DFT results

- Ba3O5Ru (space group Immm): OFR2 magnetization M 0.10 μB/atom
- Ag2Co2Cu, thin film exposing the (001) face, about 11 Å thick (on the ordered crystal's own axes), with In for the outermost Ag: DFT-r2SCAN magnetization M 0.72 μB/atom
- IrPt, (001) film, about 8 Å thick, with Co for the outermost Ir: DFT-PBEsol magnetization M 0.58 μB/atom
- Al3CoCuNi (space group P4mm): DFT (LDA) magnetization M 0.04 μB/atom
- Fe2Pt2V (110) (space group C2/m), 9.5 Å film: DFT-PBEsol (remark: doubtful) magnetization M 0.82 μB/atom
- diuranium trinitride (U2N3) (space group P-3m1), (0001)-oriented surface, 11.3 Å film: DFT-r2SCAN magnetization M 0.60 μB/atom
- B2Ba2CoO6 (010) (space group C2/m), 7.9 Å film: HISS (remark: not the ground state) magnetization M 0.27 μB/atom
- RuCoNi (space group I4mm), (100) surface, 10.2 Å film: HSE03 (remark: doubtful) magnetization M 1.52 μB/atom
- Mn2S6Ta (space group C2/m), ultrathin sheet, 2 layers: DFT-r2SCAN (remark: doubtful: the k-mesh, or the interpolation on it, may be too coarse) magnetization M 0.58 μB/atom
- BFeTa (10-10) (space group P-62m), 10.2 Å film: DFT-PBEsol (remark: doubtful) magnetization M 0.06 μB/atom
- FeIr2 (space group C2/m): r²SCAN+rVV10 (remark: not the ground state) magnetization M 1.11 μB/atom
- BGaMn (110) (space group Cmmm), 8.3 Å film: DFT-PBEsol magnetization M 0.33 μB/atom
- Co2PtNi8 (space group C2/m), (001) surface, 10.7 Å film: DFT-r2SCAN magnetization M 0.93 μB/atom
- CoRh2W (space group Ama2): optB88-vdW magnetization M 0.14 μB/atom
- Co2Ga2Y (100) (space group I4/mmm), 4.0 Å film: HSEsol (remark: doubtful) magnetization M 0.54 μB/atom
- Co2IrNi (11-20) (space group P-6m2), 6.5 Å film: HSE03 magnetization M 1.46 μB/atom
- NpOSe (space group P4/nmm): TASK magnetization M 1.00 μB/atom
- BiGdPd, thin film exposing the (110) face, about 12 Å thick, with Y for the outermost Gd: HSE12s magnetization M 1.41 μB/atom
- PdPu2Zn3 (space group R-3m): DFT-r2SCAN (remark: not the ground state) magnetization M 1.87 μB/atom
- MnGa2O4 (space group C2/m), (110) surface, 8.6 Å film: DFT-PBEsol (remark: not the ground state) magnetization M 0.71 μB/atom
- AgNi3Ru2 (space group Pm): DFT-HSE06 magnetization M 1.09 μB/atom
- Fe2Pt5Rh2 (001) (space group Fmmm), 11.5 Å film: DFT-PBEsol magnetization M 0.92 μB/atom
- FePt2Au (space group R-3m), (11-20) surface, 4.1 Å film: HSE12s magnetization M 1.17 μB/atom
- MoPt6Ni5, (001) film, about 11 Å thick ({110} on the underlying tetragonal axes), with Pd for the outermost Ni: DFT-r2SCAN magnetization M 0.26 μB/atom
- Co3Fe3Ni (space group I4mm): DFT-PBEsol magnetization M 1.93 μB/atom
- IrLu5O12Sc (space group P1): DFT-HSE06 magnetization M 0.16 μB/atom
- CoIr2Ru (110) (space group P4/mmm), 7.5 Å film: DFT (LDA) (remark: doubtful) magnetization M 0.28 μB/atom
- uranium nitride chloride (UNCl) (space group P4/nmm), (100)-oriented surface, 15.3 Å film: DFT-PBEsol magnetization M 0.67 μB/atom
- B2Mn2Y (space group I4/mmm): PBEsol+SOC magnetization M 0.32 μB/atom
- GeMn2, thin film exposing the (10-10) face, about 14 Å thick, with Ni for the outermost Mn: BEEF-vdW magnetization M 1.27 μB/atom
- GaMn2W (space group Fm-3m): r²SCAN-L magnetization M 0.24 μB/atom
- NiAgCu2 (space group R3m), (11-20) surface, 3.9 Å film: DFT-r2SCAN magnetization M 0.17 μB/atom